Calculated properties

We ran HSE06 on r2SCAN geometries on an H atom (neighbours Zn at 1.56 Å (which has 2 O), Zn at 1.99 Å (4 O); nearest O at 2.50 and 2.64 Å) at an O vacancy with one H 2.5 Å away (charge 0; as H on metal; the missing O was bonded to 1 Ga and 2 Zn; the metals nearest to the vacant site are Ga at 1.7 Å, Zn at 1.8 Å, Zn at 2.2 Å, Ga at 3.5 Å and Zn at 3.6 Å) in low-density a-InGaZnO4 (ρ = 5.24 g/cm³) (remark: not checked against measurements; a learned potential made the glass; this form is never the stable one in HSE06) and found that its ¹H Fermi contact hyperfine coupling is 64.1 MHz, its ¹H hyperfine coupling tensor principal component (smallest in magnitude) is 61.6 MHz, its intermediate-magnitude principal value of the ¹H hyperfine tensor is 62.1 MHz and its largest-magnitude principal value of the ¹H hyperfine tensor is 68.8 MHz.